Simulation summary

Task: estimate the GGA-PBE result for ZrSnHf2Si4O16 (Immm).
Answer: d_max from Hf to its first coordination shell 2.116 Å

Q: What does GGA-PBEsol give for HfZrSi2O8 (Amm2) (at 1.5 GPa)?
A: The electron effective mass m* is 0.38 m_e.

Q: What does GFN1-xTB (tight binding) give for Bi5AsSe4Te5 (P3m1) (remark: without LO-TO splitting)?
A: The highest-frequency Γ mode without LO–TO splitting is 223 cm⁻¹.

Task: estimate the r2SCAN+rVV10 result for Li2FeCoP2 (P-4m2) (+0.5% biaxial strain in the (001) plane) (remark: doubtful: the average over energy may be far from the value at the Fermi level itself, and can even change the other way).
Answer: N(E) within ~0.2 eV of E_F 0.217 states/eV per atom

Q: What does GGA-PBEsol give for IrCu (P4/mmm) (lattice fixed to that of NiCu)?
A: The N(E) within ~0.2 eV of E_F is 1.115 states/eV per atom and the average Fermi velocity is 4.476 10⁵ m/s.

Task: estimate the r²SCAN result for ZnWO3 (R-3c) (remark: doubtful: it includes the strain energy of another functional's geometry).
Answer: enthalpy of formation -1.7 eV/atom

Task: estimate the SevenNet-0 (machine-learned potential) result for SnSi5C4Ge2 (P3m1).
Answer: B_0 118 GPa

Q: What does r²SCAN give for Mg3Ag4In (R-3m) (-0.5% biaxial strain in the (0001) plane)?
A: The N(E) within ~0.2 eV of E_F is 0.239 states/eV per atom, the strain energy E_s is 0.531 meV/atom and the ⟨σ_∥⟩ (tension positive) is -0.886 GPa.

Task: estimate the DFT-LDA result for VMoSSeTe2 (P3m1) (at 1 GPa).
Answer: N(E) within ~0.4 eV of E_F 0.385 states/eV per atom, DOS spin polarization near E_F -19.56 % and largest atomic spin magnetic moment 0.691 μ_B

Q: What does GGA-PBEsol give for Zr2TiGeO8 (Cm) (remark: doubtful)?
A: The electron effective mass m* is 6.64 m_e.

Q: What does GGA-PBE give for Pb2HfTiO6 (I4mm)?
A: The enthalpy of formation is -2.4 eV/atom.

Task: estimate the GGA-PBE result for rhombohedral LaAlO3 (biaxial ε_∥ = -0.8%, (0001) plane).
Answer: directionally averaged hole effective mass (harmonic mean) 1.624 m_e, strain energy E_s 2.059 meV/atom and ⟨σ_∥⟩ (tension positive) -3.417 GPa

Q: What does GGA-PBEsol give for CoAg (P4/mmm) (lattice fixed to that of CoPt)?
A: The N(E) within ~0.2 eV of E_F is 1.119 states/eV per atom, the DOS spin polarization near E_F is -74.62 % and the largest atomic spin magnetic moment is 1.663 μ_B.

Q: What does PBE+D3(BJ) give for SbTaS2Se2 (P-6m2) (under uniaxial strain of +1% in the [11-20] direction)?
A: The V/N is 22 Å³/atom.

Q: What does GFN1-xTB (tight binding) give for HfTi5C3N3 (Cm)?
A: The Hill shear modulus is 119.8 GPa, the VRH Young's modulus is 306.1 GPa, the polycrystalline Poisson's ratio ν (Hill average) is 0.277, the longitudinal wave speed c_L in a polycrystal is 7.455 km s⁻¹, the shear sound speed (polycrystalline) is 4.139 km s⁻¹ and the Debye temperature from elastic constants is 641.1 K.

Q: What does Tersoff (force field) give for SiO2 (Pna21) (+3.6% uniaxial strain along [001], other dimensions held)?
A: The strain energy E_s is 7.536 meV/atom and the σ_uniaxial (tensile > 0) is 4.314 GPa.

Task: estimate the r²SCAN result for VTiC2 (P4/mmm).
Answer: enthalpy of formation -0.8 eV/atom

Task: estimate the GGA-PBEsol result for CaMgAsI (Pmm2) (under biaxial strain of +3% in the (001) plane, other dimensions fixed) (remark: doubtful).
Answer: static ε_r 10

Task: estimate the GGA-PBE result for TiTa (Cmmm) (biaxial ε_∥ = +2%, (001) plane).
Answer: N(E) within ~0.2 eV of E_F 1.732 states/eV per atom and average Fermi velocity 3.606 10⁵ m/s

Task: estimate the r2SCAN+D3(BJ) result for bixbyite Y2O3.
Answer: enthalpy of formation -3.9 eV/atom
As measured, Y2O3 (Ia-3) has a formation enthalpy of -1906.7 kJ/mol.

Q: What does HSE06@PBE give for wurtzite AlP (P63mc)?
A: The calculated minimum direct band gap is 3.149 eV.
Measurements on AlP (zincblende, F-43m) find a smallest direct gap of 3.63 eV (4 K, optical).

Q: What does GGA-PBEsol give for anti-CdCl2-type Cs2O (R-3m) (-2.25% biaxial strain in the (0001) plane)?
A: The directionally averaged hole effective mass (harmonic mean) is 2.250 m_e, the strain energy E_s is 3.465 meV/atom and the ⟨σ_∥⟩ (tension positive) is -0.707 GPa.

Task: estimate the PET-OMAD-S (machine-learned potential) result for NaAgCl2 (P-3m1).
Answer: shear sound speed (polycrystalline) 1.729 km s⁻¹ and Debye temperature from elastic constants 209.4 K

Q: What does GGA-PBE give for TaSiC2 (P3m1)?
A: The length of lattice vector a is 3.217 Å, the c is 16.66 Å, the density is 7.776 g/cm³, the mean NN distance is 1.969 Å, the shortest Si nearest-neighbour distance is 1.925 Å and the d_max from Si to its first coordination shell is 1.972 Å.